{"compound": "Sc3ZrSn2", "space_group": "P-4m2", "method": "DFT-LDA", "volume [Å^3/atom]": 22.1}